Simulation summary

Q: What does r2SCAN give for PdBiSbO6 (space group P-31c)?
A: The root-mean-square displacement of Bi along one axis at 298 K is 0.076 Å, the root-mean-square displacement of Pd along one axis at 298 K is 0.059 Å, the root-mean-square displacement of Sb along one axis at 298 K is 0.062 Å and the root-mean-square displacement of O along one axis at 298 K is 0.085 Å.

Q: What does r2SCAN+rVV10 give for V2BaK4S8 (space group Ibam) (remark: without LO-TO splitting)?
A: The highest-frequency Γ mode without LO–TO splitting is 520 cm-1.

Q: What does r2SCAN+rVV10 and r2SCAN give for SnCu2BaSe4 (space group Ama2)?
A: The peak center of the strongest Raman line is 178 cm-1, the integrated intensity of the strongest Raman line as a percentage of the total is 38, the scattering efficiency of the strongest Raman line is 27000 ×10⁻⁹ per cm per sr, the spectrally integrated Raman efficiency (all bands) is 72000 ×10⁻⁹ per cm per sr and the isotropic average of the electronic dielectric tensor is 8.66.

Q: What does r2SCAN give for CdSiN2 (space group Pna21)?
A: The Cd a-axis RMS displacement at 298 K is 0.076 Å, the r.m.s. amplitude of vibration of cadmium parallel to the b axis at 298 K is 0.071 Å, the rms thermal displacement of Cd atoms parallel to c at 298 K is 0.074 Å, the Si a-axis RMS displacement at 298 K is 0.055 Å, the r.m.s. amplitude of vibration of silicon parallel to the b axis at 298 K is 0.054 Å and the rms thermal displacement of Si atoms parallel to c at 298 K is 0.054 Å.